DFT results

MoInF6 in R-3, Nb-for-Mo substitution (Nb_Mo), on 1 of 4 sublattice sites / HSE06 (remark: doubtful: two programs disagree under PBEsol) / energy of substitution -1.40 eV